DFT results

cubic carbon (#227), relaxed [100] tensile loading at a fixed hydrostatic pressure of 8 GPa, with the pressurized crystal as the stress and strain reference | r2SCAN meta-GGA | true stress σ at a tensile strain of 30% 219.2 GPa | true stress σ at a tensile strain of 32.5% 225.0 GPa | true stress σ at a tensile strain of 35% 229.1 GPa | true stress σ at a tensile strain of 37.5% 231.1 GPa | true stress σ at a tensile strain of 40% 229.6 GPa | true stress σ at a tensile strain of 42.5% 226.7 GPa